Calculations on the Co(CH₂CHCH₂)(CO)₃ adsorbate on the Al/Co-terminated CoAl(110) facet with rev-vdW-DF2 yield a d_min(C–Co), adsorbate C to surface Co of 2.03 Å, a d_min(C–Al), adsorbate C to surface Al of 2.27 Å, a d_min(H–Co), adsorbate H to surface Co of 1.78 Å, a longest intra-adsorbate Co-C bond length of 2.14 Å, a longest intra-adsorbate C-C bond length of 1.47 Å and an intramolecular Co–H bond length of the adsorbed species of 1.83 Å. Calculations on phenol adsorbed on bare Co(0001) (molecular adsorption, coverage 1.19 nm⁻²) with rev-vdW-DF2 yield a d_min(C_ads-Co_surf) of 2.01 Å.